Simulation summary

formula  symmetry  case  functional  remark  result
ordered Ge0.5Si0.5O2  #109  -  WC  -  calculated E_g 2.51 eV
CdSn4Te5  #79  (110) face, thickness t = 7.0 Å  HSE12s  doubtful: this k-mesh is coarse for a metal  electron affinity χ 3.70 eV
BiSbOS2  #129  substitutional P impurity at the S site (1-fold site), x_P = 25%  r2SCAN+D3(BJ)  doubtful: the moment doesn't fit the electron count, so bands are partly filled on this k-mesh  total spin moment m_s of the cell 0.674 μ_B; maximum site-projected spin moment 0.301 μ_B
FrSbO3  P-1  neutral Sb vacancy, 30-atom cell, from the pure elements  GGA-PBEsol  doubtful: the cell isn't fully relaxed  formation energy E_f 13.33 eV